First-principles data

Formula & Symmetry & System & Method & Remark & Result \\
\hline
Ag$_{2}$Zn$_{3}$Ga$_{2}$(001) & No. 12 & 19.6 Å thick film & r2SCAN & - & electronic DOS in a window of about ±0.2 eV centered on the Fermi energy 0.296 states/eV per atom \\
Pb$_{6}$SSe$_{3}$Te$_{2}$ & No. 12 & neutral selenium-on-lead antisite defect (Se$_{\mathrm{Pb}}$) (site 2 of 2), 36-atom supercell, elemental reference states & r2SCAN & doubtful & energy of formation 1.85 eV \\
geikielite (MgTiO3) & R-3 & Ga substituting for Ti, 1 in 8 & r2SCAN & - & unit-cell edge length a 5.051 Å; unit cell dimension c 13.90 Å; ⟨d$_{NN}$⟩ (dopant site, 6-fold coordination) 2.002 Å; relative change in volume per atom 0.038 % \\
pyrite-type zinc peroxide & - & substitutional zirconium on the zinc site (Zr$_{\mathrm{Zn}}$), 1/16 substitution & PBEsol & - & total spin moment per cell 2 μB; highest spin moment of any atom 0.153 μB \\